Calculated properties

Within r²SCAN, Ti$_6$Bi$_2$P (P$\bar{6}$2m) is found to have a theoretical band gap E$_g$ of 0.00 eV.
GaHf$_4$Se$_8$ (R$\bar{3}$m) was studied in r2SCAN+rVV10, where its theoretical band gap E$_g$ equals 0.00 eV.
BaSrMgWO$_6$ (F$\bar{4}$3m) was studied in HSE06, where its theoretical band gap E$_g$ equals 4.33 eV.
Within GW (G0W0 from r2SCAN), Cd$_2$TeSe (P3m1) is found to have a theoretical band gap E$_g$ of 1.31 eV.
Within HSE06, InTaCl6 (R-3m) is found to have a theoretical band gap E$_g$ of 3.10 eV.
Within r²SCAN, VGe (P2$_1$3) is found to have a theoretical band gap E$_g$ of 0.00 eV.
H$_3$PO$_4$ (P2$_1$/c) was studied in HSE06, where its theoretical band gap E$_g$ equals 8.00 eV.
Pt$_5$Cu (Cmmm) was studied in r²SCAN, where its theoretical band gap E$_g$ equals 0.00 eV.
SrRu$_2$Ga$_2$C (P4/mmm) was studied in HSE06, where its theoretical band gap E$_g$ equals 0.00 eV.
Within r²SCAN, MnRuSi$_2$ (Pmma) is found to have a theoretical band gap E$_g$ of 0.00 eV.
La5ZnSe4 (I4/m) was studied in r2SCAN+rVV10, where its theoretical band gap E$_g$ equals 0.00 eV.
Within HSE06, Mg$_3$HgTe$_4$ (P$\bar{4}$3m) is found to have a theoretical band gap E$_g$ of 1.99 eV.
K$_4$CeAc$_3$S$_8$ (R$\bar{3}$m) was studied in HSE06, where its theoretical band gap E$_g$ equals 3.30 eV.
Mg6SnO8 (Fm-3m) was studied in HSE06, where its theoretical band gap E$_g$ equals 5.57 eV.
CsRb$_2$CaBr$_5$ (Immm) was studied in HSE06, where its theoretical band gap E$_g$ equals 5.17 eV.
Within r2SCAN+rVV10, C$_{13}$H$_{15}$NO$_5$ (P$\bar{1}$) is found to have a theoretical band gap E$_g$ of 3.30 eV.